Computed values

B3LYP-D4/C-PCM with 12 explicit outer waters run on aqueous [Ge(C6H5O)(OH)3(H2O)] complex, trigonal bipyramidal, singlet, ligand bound by 1 phenolic O; ligand, in any protonation state: phenolate finished: mean interatomic distance from Ge to the ligand's phenolic O = 1.886 angstrom, d_avg(Ge–OH) = 1.795 angstrom, average Ge–Ow bond distance = 2.058 angstrom, number of H-bonds donated by the solute to the outer waters = 5, number of hydrogen bonds accepted from outer-sphere water molecules = 6